First-principles data

At the r2SCAN level, HfRu₃C in No. 221 shows a nearest neighbours (Ru–C) of 2.03 Å and a nearest neighbours (Hf–Ru) of 2.87 Å. At the r2SCAN level, Ta₅RuRh₄ in No. 123 shows a nearest neighbours (Ta–Ru) of 2.72 Å and a nearest neighbours (Ta–Rh) of 2.78 Å.